{"formula": "O (interstitial) at a grain boundary in RuAl (CsCl prototype, asymmetric Σ75, (3 -4 0)/(2 -11 10), 52.2°)", "case": "site ranked 115 of 127 from the most stable by a learned potential, 0.75 solute atoms per nm²", "xc": "RPBE", "remark": "not checked against measurements", "segregation energy from its most stable site in bulk RuAl (negative if bound) [eV]": 0.38}
{"formula": "single tungsten atom on free-standing graphene with a C monovacancy under a 2% biaxial tensile strain", "xc": "r²SCAN+rVV10", "remark": "not checked against measurements; leaving the opening costs more", "barrier to pass through the sheet from where it lands [eV]": 3.61}
{"formula": "solid Al(C8H20N3)Cl2 (C8H20N3 has SMILES CN(C)CC[N-]CCN(C)C)", "case": "molecular crystal, space group P21/c, 4 formula units per primitive cell, hypothetical packing copied from the Ga analogue, an ordered model of a disordered crystal", "xc": "rev-vdW-DF2", "remark": "this method missed its lab check on differences between like compounds; this functional's sublimation energies depend on the pseudopotentials", "static sublimation energy (no vibrations) [kJ/mol]": 104.8, "sublimation enthalpy at 298 K (estimated as the static energy minus 2RT) [kJ/mol]": 99.9, "energy to separate the crystal into unrelaxed molecules [kJ/mol]": 108.7, "energy change of a free molecule on relaxing from its shape in the crystal [kJ/mol]": -3.8}
{"formula": "pristine Si(100) with tilted dimers in a p(2×2) arrangement", "case": "(tert-butyl)phosphine adsorbed, 1.18 nm² cell, gas at 10 Pa", "xc": "transition-state theory on rev-vdW-DF2//r²SCAN+rVV10", "remark": "this method missed its lab check on desorption", "log10 of the equilibrium fractional coverage by the intact molecule, ignoring reactions (250 °C)": 0.0}
{"formula": "Pt_5 on clean monoclinic HfO₂(-111)", "case": "lowest form found, unreacted with the surface", "xc": "DFT-PBEsol", "remark": "the same calculation in r2SCAN+rVV10 missed its lab check; rests on an intact structure that is metastable against reacting with the surface", "binding energy per atom against isolated adatoms (positive if bound) [eV]": 1.34, "energy to detach one atom as an isolated adatom [eV]": 1.45}
{"formula": "the gas-phase ion-pair formation e⁻ + GaMe(iPr) → Ga(iPr)⁺ + CH3⁻ + e⁻", "xc": "B2GP-PLYP-D3(BJ)//ωB97X-D3(BJ)", "remark": "not checked against measurements", "thermochemical threshold energy at 0 K [eV]": 8.47}
{"formula": "amorphous Si₃N₄, surface groups: 4.3 NH₂/nm² + 4.3 NH/nm²", "case": "H2 adsorbed on a full inhibitor layer of hexafluoroacetylacetone (enol) (bound by Hhfac + NH2* → C5HO2F6* + NH3; 1.7 per nm²), 1.16 nm² cell", "xc": "transition-state theory on ωB97M-V//r²SCAN+rVV10", "remark": "r2SCAN+rVV10 missed its lab check on layers' densities and losses; one patch of a glass that a learned potential made; the slab has a lower form", "log10 of the rate constant of molecular desorption in s⁻¹ (150 °C)": 12.3, "log10 of the rate constant of molecular desorption in s⁻¹ (250 °C)": 12.2, "log10 of the rate constant of molecular desorption in s⁻¹ (350 °C)": 12.2, "log10 of the rate constant of molecular desorption in s⁻¹ (450 °C)": 12.1}
{"formula": "orthorhombic LuTe₃", "sg": "Cmcm, no. 63", "case": "r2SCAN structure, axes a < c < b", "xc": "LAK", "remark": "without dispersion, so weakly bound layers or chains may lie too far apart", "ballistic conductance per area (across the (001) plane) [×10¹⁵ S/m²]": 0.493, "ballistic conductance per area (across the (100) plane) [×10¹⁵ S/m²]": 0.492, "ballistic conductance per area (across the (010) plane) [×10¹⁵ S/m²]": 0.0221, "ballistic conductance per area (across the (110) plane) [×10¹⁵ S/m²]": 0.486, "ballistic conductance per area (across the (101) plane) [×10¹⁵ S/m²]": 0.412, "ballistic conductance per area (across the (011) plane) [×10¹⁵ S/m²]": 0.486}
{"formula": "a-InGaZnO (In:Ga:Zn = 1:3:2)", "case": "O atom (bonded to 2 Ga and 1 Zn; 3.99 Å from the defect) at an O vacancy holding one H (charge +1; as H on metal; the missing O was bonded to 3 Ga; nearest metals Ga at 1.7 Å, Ga at 1.9 Å, Ga at 2.0 Å, Zn at 3.5 Å and Zn at 3.5 Å)", "xc": "DFT (r2SCAN)", "remark": "such values missed their lab check; a learned potential made the glass", "quadrupole coupling C_Q of ¹⁷O [MHz]": 5.48, "field-gradient asymmetry η": 0.11}
{"formula": "cubic In₂O₃", "case": "As_O defect, charge +1", "xc": "DFT (r2SCAN)", "Bader charge of In (one atom 4.2 Å from the defect's centre) [e]": 1.92}
{"formula": "initially bare Cu(110), after adsorbing 1.4 H per nm²", "case": "removal of one surface atom as CuH(g), 0.72 nm² cell", "xc": "RPBE//r²SCAN+rVV10", "remark": "not checked against measurements; an upper bound", "removal energy (at the easiest site found, with any ligands taken from the surface) [eV]": 2.75}
{"formula": "4H-SiC", "sg": "P6₃mc, no. 186", "case": "v_Si defect, 4H polytype, charge -3, spin 1/2, on the quasi-cubic site of Si, about Cs symmetry, nucleus: C with 3 Si at 1.78 to 1.79 Å, 3.39 Å from the atom with the most spin, mean of 2 alike", "xc": "PBEsol on HSE06 geometries", "remark": "a mean over unlike nuclei or directions", "isotropic ¹³C hyperfine coupling a [MHz]": 14.7, "axial ¹³C hyperfine coupling b (A∥ = a + 2b) [MHz]": 9.49, "net spin on the atom (in its Voronoi cell) [electrons]": 0.107}
{"formula": "gas-phase reaction WF5 + NH3 → WF4(NH2) + HF", "xc": "transition-state theory on ωB97M-V", "remark": "not checked against measurements; the reactants first form a complex; the barrier from the reactants' complex may be much higher", "log10 of the rate per molecule in s⁻¹ under 100 Pa of the co-reactant (200 °C)": 2.8, "log10 of the rate per molecule in s⁻¹ under 100 Pa of the co-reactant (300 °C)": 2.7, "log10 of the rate per molecule in s⁻¹ under 100 Pa of the co-reactant (400 °C)": 2.6}
{"formula": "Si0.5Ge0.5(100)-(2×1), with one Cl on each dimer atom", "case": "etch step (*Ge)(*Si)GeCl2 + HCl(g) → (*Si)GeCl3 + *GeH (HCl breaking the Ge-Ge back bond; once the site has reacted with 1 Cl2), at the Ge that starts bonded to Cl at 2.18, Cl at 2.27, Si at 2.44 and Ge at 2.52 Å, whose 2.52 Å bond breaks, 1.22 nm² cell", "xc": "r²SCAN+rVV10", "remark": "includes the strain of a crowded layer; one random arrangement of the alloy", "change in the cell's outward dipole (at the transition state, from the surface before the step) [e Å]": 0.20, "Hirshfeld charge of the reacting Cl atom (at the transition state) [e]": 0.07, "Hirshfeld charge of the reacting H atom (at the transition state) [e]": 0.07, "change in the cell's outward dipole (with the products adsorbed, from the surface before the step) [e Å]": -0.03}
{"formula": "cassiterite (SnO₂)", "case": "(v_Sn + Hᵢ) complex, charge -2, spin 1/2, about C1 symmetry, nucleus: Sn with 6 O at 1.95 to 2.09 Å, 4.74 Å from the atom with the most spin", "xc": "hybrid DFT (HSE06)", "net spin on the atom (in its Voronoi cell) [electrons]": 0.000}
{"formula": "non-crystalline In-Ga oxide of metal composition In:Ga = 3:1", "case": "O atom (bonded to 3 In; 3.16 Å from the defect) at an O vacancy (charge +2; the missing O was bonded to 4 In; nearest metals In at 2.3 Å, In at 2.3 Å, In at 2.5 Å, In at 3.0 Å and In at 3.2 Å)", "xc": "HSE06 on r²SCAN geometries", "remark": "such values missed their lab check; a learned potential made the glass; includes a lasting rearrangement of the glass", "quadrupole coupling C_Q of ¹⁷O [MHz]": 5.92}